the AlGaSb2(11-20) surface in R3m (6.5 Å thick layer) was studied in PET-MAD-S 1.6 (machine-learned potential), where its surface energy equals 0.63 J/m^2.
The (100) surface of MnPBr in Pca21 (8.8 Å film) was studied in LDA (remark: not the ground state; doubtful: it includes the strain energy of another functional's geometry), where its surface energy equals 0.60 J/m^2.